Crystal, Case, Method, Remark, Result
amorphous indium gallium zinc oxide with an atomic ratio of In:Ga:Zn = 2:1:1, "In atom (with a share of the trapped electrons; neighbours O at 2.11, 2.22, 2.23 and 2.42 Å; nearest metal Zn at 2.56 Å; 2.94 Å from the defect) at an O vacancy holding one H (charge -1; as H on metal; the missing O was bonded to 2 In and 2 Zn; nearest metals Zn at 1.5 Å, Zn at 2.1 Å, In at 2.5 Å, In at 2.5 Å and In at 2.9 Å)", r²SCAN ΔSCF, "not checked against measurements; a learned potential made the glass; it may ionize in a larger cell; metals trap two of the electrons, and in HSE06 such forms are almost never as stable as charge +1; includes a lasting rearrangement of the glass; without the cell's charged background, about 0.2 eV higher per unit of positive charge", core-electron binding energy shift ΔCEBE of In 3d from the In mean in the defect-free film -0.32 eV
amorphous indium-zinc oxide (1:3 In:Zn), "In atom (neighbours O at 2.11, 2.14, 2.15, 2.19 and 2.23 Å; nearest metal Zn at 3.05 Å; 1.65 Å from the defect) at an O vacancy (charge +2; the missing O was bonded to 2 In and 2 Zn; nearest metals In at 1.6 Å, Zn at 2.8 Å, In at 2.8 Å, Zn at 3.2 Å and Zn at 3.2 Å)", HSE06 ΔSCF on r²SCAN geometries, "not checked against measurements; a learned potential made the glass; includes a lasting rearrangement of the glass; without the cell's charged background, about 0.2 eV higher per unit of positive charge", core-electron binding energy shift ΔCEBE of In 3d from the In mean in the defect-free film 0.65 eV
a-InGaZnO4, "In atom (neighbours O at 2.02, 2.05, 2.12 and 2.22 Å; nearest metal Zn at 3.28 Å; 3.05 Å from the defect) at an O vacancy (charge +2; the missing O was bonded to 3 In and 1 Ga; nearest metals In at 2.1 Å, Ga at 2.3 Å, In at 2.5 Å, In at 3.0 Å and Ga at 3.3 Å)", LAK ΔSCF on r²SCAN geometries, "not checked against measurements; a learned potential made the glass; includes a lasting rearrangement of the glass; without the cell's charged background, about 0.2 eV higher per unit of positive charge", core-electron binding energy shift ΔCEBE of In 3d from the In mean in the defect-free film 0.47 eV
amorphous indium-zinc oxide (1:2 In:Zn), "In atom (with a share of the trapped electrons; neighbours O at 2.20, 2.21 and 2.23 Å; H at 2.44 Å; nearest metal In at 2.96 Å; 1.91 Å from the defect) at an O vacancy holding one H (charge -1; as H on metal; the missing O was bonded to 4 In; nearest metals In at 1.9 Å, In at 2.2 Å, In at 2.3 Å, In at 2.7 Å and Zn at 2.9 Å)", HSE06 ΔSCF on r²SCAN geometries, "not checked against measurements; a learned potential made the glass; it may ionize in a larger cell; metals trap two of the electrons, and in HSE06 such forms are almost never as stable as charge +1; without the cell's charged background, about 0.2 eV higher per unit of positive charge", core-electron binding energy shift ΔCEBE of In 3d from the In mean in the defect-free film -0.41 eV
amorphous In-Ga-Zn oxide (In:Ga:Zn = 4:1:1), "In atom (with a share of the trapped electrons; neighbours O at 2.12, 2.16, 2.24, 2.46 and 2.51 Å; nearest metal In at 2.81 Å; 3.75 Å from the defect) at interstitial H (charge -1; as a hydroxyl; nearest metals Ga at 2.3 Å, In at 2.4 Å, In at 2.6 Å, Zn at 2.7 Å and In at 2.7 Å)", LAK ΔSCF on r²SCAN geometries, "not checked against measurements; a learned potential made the glass; metals trap two of the electrons, and in HSE06 such forms are almost never as stable as charge +1; without the cell's charged background, about 0.2 eV higher per unit of positive charge", core-electron binding energy shift ΔCEBE of In 3d from the In mean in the defect-free film -0.43 eV
amorphous In-Ga-Zn oxide (In:Ga:Zn = 3:1:2), "In atom (with a share of the trapped electrons; neighbours O at 2.11, 2.15, 2.16, 2.28 and 2.41 Å; nearest metal In at 2.98 Å; 2.26 Å from the defect) at an O vacancy holding one H (charge -1; as H on metal; the missing O was bonded to 4 In; nearest metals In at 1.9 Å, In at 2.0 Å, In at 2.3 Å, In at 2.3 Å and Ga at 3.5 Å)", LAK ΔSCF on r²SCAN geometries, "not checked against measurements; a learned potential made the glass; metals trap two of the electrons, and in HSE06 such forms are almost never as stable as charge +1; without the cell's charged background, about 0.2 eV higher per unit of positive charge", core-electron binding energy shift ΔCEBE of In 3d from the In mean in the defect-free film -0.22 eV
amorphous indium-zinc oxide (2:1 In:Zn), "In atom (with a share of the trapped electrons; neighbours O at 2.21, 2.21, 2.26, 2.30 and 2.37 Å; nearest metal In at 3.22 Å; 1.79 Å from the defect) at an O vacancy (charge 0; the missing O was bonded to 3 In; nearest metals In at 1.7 Å, In at 1.8 Å, In at 2.8 Å, In at 3.3 Å and In at 3.7 Å)", HSE06 ΔSCF on r²SCAN geometries, not checked against measurements; a learned potential made the glass, core-electron binding energy shift ΔCEBE of In 3d from the In mean in the defect-free film 0.02 eV
amorphous indium gallium zinc oxide with an atomic ratio of In:Ga:Zn = 10:1:1, "In atom (neighbours O at 2.08, 2.11, 2.11, 2.24, 2.29 and 2.52 Å; nearest metal Ga at 3.18 Å; 2.52 Å from the defect) at interstitial H (charge +1; as a hydroxyl; nearest metals In at 2.5 Å, In at 2.6 Å, In at 2.7 Å, In at 2.9 Å and In at 3.1 Å)", HSE06 ΔSCF on r²SCAN geometries, "not checked against measurements; a learned potential made the glass; includes a lasting rearrangement of the glass; without the cell's charged background, about 0.2 eV higher per unit of positive charge", core-electron binding energy shift ΔCEBE of In 3d from the In mean in the defect-free film 0.29 eV
amorphous indium-gallium oxide (3:1 In:Ga), "In atom (with a share of the trapped electrons; neighbours O at 2.09, 2.26, 2.29 and 2.35 Å; nearest metal Ga at 2.75 Å; 3.53 Å from the defect) at interstitial H (charge -1; as a hydroxyl; nearest metals In at 2.6 Å, Ga at 2.8 Å, Ga at 2.8 Å, In at 2.9 Å and Ga at 3.0 Å)", LAK ΔSCF on r²SCAN geometries, "not checked against measurements; a learned potential made the glass; it may ionize in a larger cell; metals trap two of the electrons, and in HSE06 such forms are almost never as stable as charge +1; without the cell's charged background, about 0.2 eV higher per unit of positive charge", core-electron binding energy shift ΔCEBE of In 3d from the In mean in the defect-free film -0.62 eV
amorphous indium gallium zinc oxide with an atomic ratio of In:Ga:Zn = 3:1:1, "In atom (neighbours O at 2.10, 2.14, 2.20 and 2.28 Å; H at 1.81 Å; nearest metal Zn at 2.92 Å; 1.81 Å from the defect) at interstitial H (charge -1; as H on metal; nearest metals In at 1.8 Å, Ga at 1.9 Å, In at 2.8 Å, In at 3.0 Å and In at 3.2 Å)", r²SCAN ΔSCF, "not checked against measurements; a learned potential made the glass; usually not the lowest form at this charge; without the cell's charged background, about 0.2 eV higher per unit of positive charge", core-electron binding energy shift ΔCEBE of In 3d from the In mean in the defect-free film -0.18 eV
bixbyite In2O3, "O-site S (SO), charge 0, atom: In with 5 O at 2.10 to 2.29 Å and 1 S at 2.49 Å, 2.5 Å from the defect", PBEsol ΔSCF on r²SCAN geometries, "such values missed their lab check, which had only other elements", In 3d core-level shift relative to the same site in the perfect crystal 0.10 eV; In 3d binding energy minus its site-averaged value in the defect-free lattice 0.11 eV
amorphous indium gallium zinc oxide with an atomic ratio of In:Ga:Zn = 2:3:1, "In atom (neighbours O at 2.07, 2.09, 2.18 and 2.27 Å; H at 1.79 Å; nearest metal Ga at 3.04 Å; 1.79 Å from the defect) at interstitial H (charge -1; as H on metal; nearest metals In at 1.8 Å, In at 2.1 Å, Ga at 2.9 Å, In at 3.0 Å and Ga at 3.4 Å)", r²SCAN ΔSCF, "not checked against measurements; a learned potential made the glass; usually not the lowest form at this charge; without the cell's charged background, about 0.2 eV higher per unit of positive charge", core-electron binding energy shift ΔCEBE of In 3d from the In mean in the defect-free film -0.42 eV